Simulation summary

wurtzite Al0.67Sc0.33N doped with 16.7% Y on the cation sites (fully relaxed, single Al24Sc16Y8N48 SQS, single domain) was studied in HSE06 hybrid DFT (remark: not checked against measurements), where its piezoelectric stress constant e33 equals 2.96 C/m², its piezoelectric stress constant e31 equals -0.81 C/m², its piezoelectric stress constant e15 equals -0.22 C/m² and its substrate-clamped piezoelectric coefficient (e31,f) equals -3.14 C/m². Within LAK on r2SCAN geometries, an O atom (bonded to 2 In and 2 Zn; 3.77 Å from the defect) at interstitial H (charge -1; as H on metal; nearest metals Zn at 1.7 Å, In at 2.0 Å, In at 3.0 Å, Zn at 3.1 Å and In at 3.5 Å) in amorphous 5:1:3 indium-gallium-zinc oxide (remark: such values missed their lab check; a learned potential made the glass; usually not the lowest form at this charge) is found to have a ¹⁷O C_Q of 1.76 MHz. an isolated TiO2(100) slab of 6 cation layers cleaved from bulk anatase (I41/amd) (clean surface) was studied in one-shot HSE06 on r2SCAN+rVV10 orbitals and geometries (remark: this method missed its lab check; the k-mesh can miss a band edge), where its mean bulk-based ionization potential (IP) of the top and bottom surfaces equals 8.13 eV. Within one-shot HSE06 on r2SCAN+rVV10 orbitals and geometries, an unsupported 7-cation-layer Hf0.5Zr0.5O2 (011) slab cleaved from the centrosymmetric orthorhombic Pbcn phase (indices based on a 4.9 × 5.7 × 5.2 Å unit cell, layered Hf/Zr ordering, bare surfaces) (remark: not checked against measurements; the k-mesh can miss a band edge) is found to have an IP (surface with the higher vacuum level) of 8.17 eV, an ionisation energy I measured to the lower of the slab's two vacuum levels of 7.93 eV, an E_vac − E_CBM at the surface with the higher vacuum level of 2.45 eV, an electron affinity relative to the lower of the film's two vacuum levels of 2.20 eV and a computed band-gap energy (counting any surface states) of 5.73 eV. A Si atom (in C2H6O2Si; bonded to 2 O, and to O of the surface) of the adsorbed product of the step O-Si(nPr)(OMe)2* + H → O-Si(OMe)2* + C3H8 (earlier: Si(nPr)(OMe)3 binds at O-H and loses OMe as MeOH) on silanol-terminated SiO2 (α-cristobalite, (101) face) with 4.9 single ≡Si–OH sites per nm² (adsorbate coverage of 0.61 per nm²) was studied in HSE06 ΔSCF on r2SCAN+rVV10 geometries (remark: its lab check passed, but had no case like this; the product may have lower forms), where its Si 2p3/2 binding energy (referenced to the vacuum level of the adsorbate-free surface, calibrated to one measured line) equals 108.44 eV and its silicon 2p3/2 core-electron binding energy shift (ΔCEBE) from the same level in the substrate equals -0.25 eV. Within DFT (PBEsol), wurtzite AlN with Mg on 16.7% of the cation sites and Ti on 16.7% of the cation sites ((0001) film at +1% biaxial strain, one quasi-random Al32Mg8Ti8N48 cell, single domain) (remark: not checked against measurements) is found to have an elastic tensor component C11 of 299 GPa, an elastic tensor component C12 of 128 GPa, an elastic tensor component C13 of 118 GPa, an elastic tensor component C33 of 203 GPa and an elastic tensor component C44 of 99 GPa. Within B2GP-PLYP-D3(BJ)//ωB97X-D3(BJ), gaseous MoO2F2 (name: difluorodioxomolybdenum) (remark: not checked against measurements; spin-contaminated) is found to have an IP_vert of 13.01 eV and a first adiabatic ionization energy of 12.55 eV. Within transition-state theory on ωB97M-V//r2SCAN+rVV10, the ligand transfer F* + SiCl2(CH3)2 → Cl* + SiFCl(CH3)2, which hands Cl to a top Hf atom (originally bonded to 6 F) on amorphous HfF4 (a-HfF4) (lateral cell area of 1.39 nm²) (remark: r2SCAN+rVV10 missed its lab check on barriers; one site of one small amorphous model) is found to have a log10 of the rate per empty site in s⁻¹ for gas-phase reactant at 1 Torr crossing the barrier at 150 °C of 0.3, a log10 of the rate per empty site in s⁻¹ for gas-phase reactant at 1 Torr crossing the barrier at 250 °C of 0.2, a log10 of the rate per empty site in s⁻¹ for gas-phase reactant at 1 Torr crossing the barrier at 350 °C of 0.2, a log10 of the first-order rate constant in s⁻¹ for reaction of the adsorbed reactant at 150 °C of 4.7, a log10 of the first-order rate constant in s⁻¹ for reaction of the adsorbed reactant at 250 °C of 6.2 and a log10 of the first-order rate constant in s⁻¹ for reaction of the adsorbed reactant at 350 °C of 7.1. Within r2SCAN+rVV10, initially clean bixbyite In2O3(111) after adsorption of 10.1 HBr/nm² (lateral cell area of 1.78 nm²) (remark: a rebuilt layer, which a real surface needn't reach) is found to have a mean Bader charge before the modification, lifted surface O bonded to 1 H of the added atoms of -1.28 e, an average Bader charge after modification on lifted surface O bonded to 1 added H of -1.27 e, a d_avg of uncleaved oxygen–indium back bonds before the surface is modified (surface O subsequently raised and coordinated by 1 added H) of 2.222 Å and a mean d(O–In) of intact back bonds after modification (lifted surface O bearing 1 added H) of 2.138 Å. Cu2CaP2 (I4/mmm) (at the r2SCAN equilibrium geometry) was studied in r2SCAN + Boltzmann transport with a constant mean free path (remark: not checked against measurements), where its orbital magnetoresistance with the field perpendicular to the current (three-axis average, field × mean free path = 100 T nm) equals 1.8 %, its orbital magnetoresistance with the field perpendicular to the current (three-axis average, field × mean free path = 1000 T nm) equals 53 %, its relative resistivity change from orbital motion in a longitudinal magnetic field, averaged over three axes at Bℓ = 100 T nm equals 0.75 % and its relative resistivity change from orbital motion in a longitudinal magnetic field, averaged over three axes at Bℓ = 1000 T nm equals 9.9 %. Within ωB97M-V//ωB97X-D3(BJ), the gas-phase dissociation RuMeCl⁻ → RuMe + Cl⁻ (remark: not checked against measurements) is found to have a ΔE_diss(0 K) of 2.27 eV. the reaction AlO* → Al* + O* on W(110) was studied in harmonic transition-state theory on rev-vdW-DF2 (remark: this method missed its lab check on barriers), where its log10 kf(200 °C) in s⁻¹ equals 11.9, its log10 kf(300 °C) in s⁻¹ equals 12.0, its log10 kf(400 °C) in s⁻¹ equals 12.1 and its log10(k_rev/s⁻¹) at 300 °C, per site at unit coverages equals 8.7. Within ωB97M-V/SMD//B3LYP-D4, the intermediate in the aqueous cleavage of the In-N bond of [In(OH)3-NH2]⁻ (a cluster model of InN in an alkali) by HF with H3O⁺ (3 further explicit waters, etchant at 1 mol/L, its parts already together, a path on which the metal first binds the new group; at this point: with the bond whole and a new group other than water on the metal) is found to have a WBI of the In–N bond to the leaving group of 0.33, an IAO partial charge of the central In of 1.58 e, a leaving N atom charge (IAO) of -0.81 e and an In-F WBO (newly formed bond) of 0.42. Within scalar-relativistic PBE0, an isolated pair of neutral He and Hf atoms (lowest electronic state found, relative to the separate atoms) (remark: not checked against measurements; lacks spin-orbit coupling, which matters here) is found to have an interaction potential at an internuclear distance of 2 Å of 0.476 eV, an interaction potential at an internuclear distance of 2.2 Å of 0.349 eV, an interaction potential at an internuclear distance of 2.4 Å of 0.271 eV, an interaction potential at an internuclear distance of 2.6 Å of 0.213 eV, an interaction potential at an internuclear distance of 2.8 Å of 0.152 eV and an interaction potential at an internuclear distance of 3 Å of 0.095 eV. single Re atom on freestanding 1H-phase WS2 monolayer with two S vacancies on opposite faces at nearest sites was studied in RPBE on r2SCAN+rVV10 geometries (remark: the same calculation in r2SCAN+rVV10 missed its lab check), where its energy relative to an adatom on the pristine sheet at its deepest site equals -2.82 eV and its energy at the through-sheet saddle point with respect to an adatom on the defect-free sheet equals 0.30 eV. Within PBE0-D3(BJ)//ωB97X-D3(BJ), gas-phase negative ion formation via e⁻ + MoOF2 → MoF2⁻ + O (remark: not checked against measurements; a ground state's spin is unsure) is found to have a thermodynamic threshold (T = 0 K) of 5.17 eV. Within scalar-relativistic r2SCAN, an isolated system of one neutral neon atom and one neutral krypton atom (lowest-lying state found, unrestricted orbitals) is found to have a Nα − Nβ at R = 1 Å of 0.00, a Nα − Nβ at R = 1.1 Å of 0.00, a Nα − Nβ at R = 1.2 Å of 0.00, a Nα − Nβ at R = 1.3 Å of 0.00, a Nα − Nβ at R = 1.4 Å of 0.00 and a Nα − Nβ at R = 1.5 Å of 0.00. Within r2SCAN meta-GGA, an H atom (of a hydroxyl; nearest O at 0.979 and 2.00 Å; its O has Ga at 1.94 Å (which has 4 O), Zn at 2.08 Å (4 O), In at 2.46 Å (5 O)) at interstitial H (charge -1; as a hydroxyl; nearest metals Ga at 2.4 Å, In at 2.4 Å, Zn at 2.4 Å, In at 2.7 Å and Ga at 3.4 Å) in a-InGaZnO4 model prepared by cooling at 3 K/ps (remark: such values missed their lab check, which had only other elements; a learned potential made the glass; metals trap two of the electrons, and in HSE06 such forms are almost never as stable as charge +1; includes a lasting rearrangement of the glass) is found to have a ²H NMR quadrupolar coupling parameter C_Q of 0.255 MHz and an EFG asymmetry parameter η of 0.01. Within r2SCAN meta-GGA, Al on N's site in a stack of monoclinic ZrO2(010) between TiN(001) electrodes with 5.5 more O per nm² (2.0 Å from the electrode's outer plane at interface 1, at a site bonded to 5 Ti, 9.2×10¹³ per cm²) (remark: one site in one model; the defect moves or rebonds away from this site; includes another atom's leaving its site) is found to have a shortest bond distance from the Al atom, to a neighboring O of 1.82 Å and a Bader partial charge of Al of 2.59 e. H interstitial in a stack of monoclinic HfO2(001) between two TaN(001) electrodes (interface #1, 1.8 Å from the electrode's outermost atomic layer, 7.5×10¹³/cm²) was studied in DFT (PBEsol) (remark: one site in one model; includes a wider rearrangement of the stack; only its sign was checked against measurements), where its shift in electron barrier height (positive if the EWF increases) equals 0.00 eV. Within r2SCAN+rVV10//rev-vdW-DF2, the reaction AlHI* → AlH* + I* on Al-terminated Al3Ti(110) (remark: the same calculation in rev-vdW-DF2 missed its lab check; the top lies below the separated reactants or products) is found to have an activation barrier relative to the adsorbed reactant of 0.16 eV. an unsaturated bond on a Ge atom bonded to three other Ge atoms, close to the interface of GeO2 on Ge(001) (1.5 Å into the Ge from interface 2, total charge +1, reaction: Ge-H + H in a bond of the channel → bare Ge + H2) was studied in HSE06 hybrid DFT (remark: one path at one site in one model; not checked against measurements), where its ETS − [E(DB⁰) + E(H2, gas) + E(h⁺ at Ge VBM)] equals 1.29 eV and its final-state energy minus the summed energies of the lone neutral dangling bond, gas-phase H2 and a hole at the Ge valence band edge equals 0.57 eV. An O atom (bonded to C; one of 5 alike) of intact adsorbed Mo(CO)6 on monoclinic HfO2(-111) fluorinated to 18.3 F atoms/nm² (adsorbate coverage of 0.76 per nm²) was studied in r2SCAN ΔSCF on r2SCAN+rVV10 geometries (remark: its lab check passed, but had no case like this; the surface is metastable, as it has a lower form; a bond of the surface opens), where its O 1s binding energy (referenced to the vacuum level of the adsorbate-free surface, calibrated to one measured line) equals 539.67 eV, its oxygen 1s core-electron binding energy shift (ΔCEBE) from the same level in the substrate equals 1.84 eV, its initial-state component of the O 1s binding energy shift with respect to the substrate line equals 1.07 eV and its ΔBE_final(O 1s) vs. substrate peak equals 0.77 eV. The etch step (*O)(*Si)(*SiH)SiH + H2O2(g) → (*O)(*SiH)SiH(OH) + *Si(OH) (H2O2 breaking the Si-Si back bond; O inserted in one of its back bonds) on Si(100)-(2×1) slab fully H-capped at the dimers, one H per dimer atom (lateral cell area of 1.18 nm²) was studied in r2SCAN+rVV10 (remark: not checked against measurements), where its ΔE from the separated reactants to the product equals -5.05 eV. An O atom (bonded to 2 In and 2 Zn at 1.94 to 2.31 Å) in amorphous indium-zinc oxide (1:3 In:Zn) (defect-free, melt-quenched sample 3) was studied in r2SCAN with semicore states (remark: such values missed their lab check; a learned potential made the glass), where its ¹⁷O C_Q equals 3.53 MHz. TiBr4* + AlH3* -> AlH3Br* + TiBr3* on γ-TiAl(110) with Al termination was studied in rev-vdW-DF2 (remark: this method missed its lab check; a lower path, on which other bonds change too, may exist), where its E_act vs. separately adsorbed reactants equals 1.03 eV. Within r2SCAN+rVV10, the 180° domain wall on (010) in polar orthorhombic (Pca21) Hf0.875Ti0.125O2 (tetragonal mode changing sign across the wall, no offset between polar layers, locally Pbca, one random occupation of a 168-site cell) (remark: not checked against measurements) is found to have a domain wall energy per unit area of -24 mJ/m² and a mean barrier for the wall to move one step, held flat (with oxygen crossing the cation plane) of 222 mJ/m². Within B3LYP-D4/C-PCM, the second intermediate in the aqueous cleavage of the Si-O bond of Si(OSiH3)2(OH)-OSiH3 (a cluster model of SiO2) by water (helped by H2PO4⁻) (3 further explicit waters, etchant at 1 mol/L, associative path; at this point: adduct) is found to have a Si–O(leaving group) distance of 1.806 Å. Within PBEsol on rescaled r2SCAN geometries, the substitutional Al-F pair (both on Cu sites) in copper (Fm-3m) (108-site supercell, 4.05 Å apart, on lattice sites 3.57 Å apart, sharing no host neighbours) (remark: the same calculation in r2SCAN missed its lab check on indium's pairs in Cu and Ag) is found to have a binding energy (positive for attraction) of 0.023 eV. Within r2SCAN+rVV10, vacancy-compensated Ca-doped ZrO2 (monoclinic, P21/c) with 3.12% Ca on cation sites and 1.56% vacancies on O sites (lattice-matched to the polar phase's (001) plane under 0% biaxial strain, own minimum-energy orientation, cation disorder from a single Zr31CaO63 SQS) (remark: not checked against measurements) is found to have a min(apc, bpc, cpc) of 5.065 Å, an intermediate pseudocubic lattice parameter of 5.273 Å and a length of the longest pseudocubic cell edge of 5.292 Å. Within r2SCAN meta-GGA, a substitutional nitrogen impurity (N_O) in amorphous In-Ga-Zn-O of composition In:Ga:Zn = 3:1:2 (charge -1, as a nitride ion, with N bonded to Ga at 1.89 Å, Zn at 1.92 Å, Zn at 1.98 Å, In at 2.16 Å) (remark: a learned potential made the glass) is found to have a highest harmonic wavenumber of the defect with the host atoms frozen of 650 cm^-1 and a q_Bader of that N of -1.51 e. polar orthorhombic (Pca21) Hf0.5Zr0.5O2 with Ga on 12.5% of the cation sites and compensating vacancies on 3.12% of the O sites ((001) film at +2% biaxial strain, one quasi-random Hf14Zr14Ga4O62 cell, single domain, axis 1 the long one and 3 along the polarization as counted from fluorite) was studied in DFT-LDA (remark: not checked against measurements; the polar phase is strongly distorted), where its piezoelectric stress constant e33 equals -1.73 C/m², its piezoelectric stress constant e31 equals -1.59 C/m², its piezoelectric stress constant e32 equals -1.56 C/m², its piezoelectric stress constant e15 equals -0.18 C/m² and its piezoelectric stress constant e24 equals 0.51 C/m².